Ta₄Cu in Fmmm by EAM (force field) (remark: doubtful: it relaxed to a cell whose proportions differ from the given one's by over 8%; without LO-TO splitting) → highest Γ-point phonon frequency 193 cm⁻¹
K₃TlBr₄ in Pm-3m by DFT-LDA → formation energy per atom -1.7 eV/atom
SrFeCoSi2 in I-4m2 by PET-OMat-S (machine-learned potential) → C44 67.42 GPa, Poisson's ratio (Voigt–Reuss–Hill average) 0.170, longitudinal wave velocity of the polycrystalline aggregate 5.527 km/s, transverse elastic wave velocity in the polycrystal 3.486 km/s, Debye temperature (elastic) 445.0 K
SrGeSSe in P4/mmm by HSE06 hybrid DFT → formation energy per atom -1.1 eV/atom